2H-WSe2; GW (G0W0 from PBE) (remark: doubtful); theoretical band gap 1.4 eV; vs measured: band gap = 1.2 eV (layer-type)